In5AlP4As2 in P3m1, +1.6% biaxial strain in the (0001) plane; SCAN; calculated lowest direct bandgap 0.734 eV
Ti₂YGe₂ in I4/mmm, tetragonal; DFT-LDA (remark: without LO-TO splitting); ω_max(Γ) 298 cm^-1
GaNaGeSe₂S₂ in C2, monoclinic; DFT (PBEsol); average high-frequency dielectric constant 5.580; directionally averaged long-wavelength refractive index 2.362
Au4SnGe3As4 in P1; r2SCAN meta-GGA; mass per unit volume 8.713 g/cm³; nearest-neighbor distance averaged over all atoms 2.487 angstrom; lattice parameter a 6.329 angstrom; unit cell dimension b 6.479 angstrom; c-axis length 7.606 angstrom; average distance from Sn to its 4 nearest neighbors 2.632 angstrom
SrPtH2 in R-3m; HSE06 hybrid DFT; formation energy per atom -0.67 eV per atom
ordered Mg₀.₅Cd₀.₂₅Zn₀.₂₅Te in P-4m2, tetragonal, +1% biaxial strain in the (110) plane; LDA+U; energy relative to the unstrained structure 0.848 meV/atom; half-trace of the in-plane stress tensor (compression negative) 0.429 GPa
Ba₂H₃Br in P-3m1, trigonal, +4.5% shear strain between [11-20] and [1-100]; GW (G₀W₀@PBE); calculated E_g 3.62 eV
In₂AuPd in P4/mmm, tetragonal, at 10 GPa; r2SCAN meta-GGA; volume 17.3 Å³/atom
ordered Sc₀.₄In₀.₄Al₀.₂N in R3m, rhombohedral; r²SCAN+D3(BJ) (remark: without LO-TO splitting); ω_max(Γ) 688 cm^-1
CaGe₄O₉ in C2, monoclinic; DFT (PBEsol); G_H 43.40 GPa; Hill-averaged Young's modulus 116.1 GPa; VRH Poisson's ratio 0.338; longitudinal sound speed in the polycrystalline material 6.168 km/s; transverse acoustic velocity v_T in polycrystalline form 3.054 km/s
SnPbSSe in P2/m, monoclinic, -1.5% uniaxial strain along [100]; LDA (VWN); calculated E_g 0.00 eV
AlBAs₂ in P-4m2, tetragonal, -0.8% uniaxial strain along [001]; r2SCAN meta-GGA; volume 18.1 Å³/atom
IrKS₂ in R3m, rhombohedral; HSE06 hybrid DFT; calculated E_g 2.31 eV
Mg₃SrS₄ in P4/mmm, tetragonal; DFT (PBEsol); volume 20.1 Å³/atom
V₃Ta₂C₂N₃ in P-6m2, hexagonal; PBEsol+SOC; N(E) within ~0.2 eV of E_F 0.521 states/eV per atom
CuAuCa₂ in P4/mmm, tetragonal; DFT (PBEsol); bulk modulus K 51 GPa
Li₃FrS₂ in P-3m1, trigonal; LDA (VWN); calculated lowest direct bandgap 2.542 eV
PbGeSi₂O₈ in Immm, orthorhombic; B3LYP; volume 9.9 Å³/atom
barium hexafluorogermanate (BaGeF₆) in Fm-3m, cubic; r2SCAN meta-GGA; lowest ω_opt(Γ) (< 0 if imaginary) -27.54 cm^-1; average high-frequency dielectric constant 1.797; directionally averaged long-wavelength refractive index 1.340; birefringence (n_e − n_o) 0.000
ScCdAsS in R3m, rhombohedral; HSE06 hybrid DFT; mass per unit volume 4.063 g/cm³; nearest-neighbor distance averaged over all atoms 2.540 angstrom; lattice parameter a 4.253 angstrom; c-axis length 20.70 angstrom; mean distance d_avg of the 4 nearest atoms from the Sc site 2.576 angstrom
TlCaSeBr in R3m, rhombohedral; RPA@r²SCAN; formation energy per atom -1.65 eV per atom
In4P3As in Pmm2; sX-LDA; calculated lowest direct bandgap 0.781 eV
Al2Sn2Se3S in Fmm2; r2SCAN meta-GGA; N(E) within ~0.4 eV of E_F 0.266 states/eV per atom
Ti2PtPdCu2Al2 in P-4m2; SG4; N(E) within ~0.2 eV of E_F 0.458 states/eV per atom
InAg₃Sr₂ in Cm, monoclinic; vdW-DF2; calculated E_g 0.00 eV
V3Zn in Pm-3n; DFT (PBEsol) (remark: without LO-TO splitting); ω_max(Γ) 270 cm^-1
CdAgY₄ in P4/mmm, tetragonal; r2SCAN meta-GGA; N(E) within ~0.2 eV of E_F 1.547 states/eV per atom; orientationally averaged unscreened plasma frequency 2.958 eV; bare in-plane plasma frequency ω_p,ab 3.216 eV; ω_p ∥ c 2.360 eV; bulk resistivity × MFP, directional mean 14.82 10⁻¹⁶ Ω m²; ab-plane ρ × λ 12.80 10⁻¹⁶ Ω m²
Cu₃Pt₂Co in Cmcm, orthorhombic; EAM (force field); volume 12.2 Å³/atom
Rb₂HOCl in P2₁/m, monoclinic; r²SCAN+D3(BJ)-ATM; electron effective mass m* 0.43 m0
InCaAsO in P6₃mc, hexagonal; DFT (PBEsol) (remark: doubtful: two programs disagree under PBEsol); average high-frequency dielectric constant 8.351; directionally averaged long-wavelength refractive index 2.890
rock-salt magnesium selenide, +2.4% uniaxial strain along [001]; r2SCAN meta-GGA (remark: without LO-TO splitting); ω_max(Γ) 195 cm^-1
La4Sc in R-3m, at 1.5 GPa; HSE06 hybrid DFT; N(E) within ~0.2 eV of E_F 1.116 states/eV per atom